First-principles data

At the r²SCAN level, Al5Rh4Ta (P4/mmm, no. 123) (substrate: TiN(001)) shows a strain at the best simple match to TiN(001) of 1.3 %, a strain at the best match to TiN(001) that keeps its symmetry of 1.3 %, a strain at the best simple match to TiN(001) that keeps its symmetry of 1.3 % and a smallest cell that fits TiN(001) within 2% of 9.00 Å².